Computed values

| Crystal | Space group | Case | Functional | Result |
|---|---|---|---|---|
| Gd1 K1 S1 Se1 | P2/m | - | MACE-MPA-0 (machine-learned potential) | atomic volume 28.7 Å^3/atom |
| VZnAlGa intermetallic | Pmm2 | m/n superlattice, m = 2, n = 2 | PBEsol | formation enthalpy -0.17 eV per atom |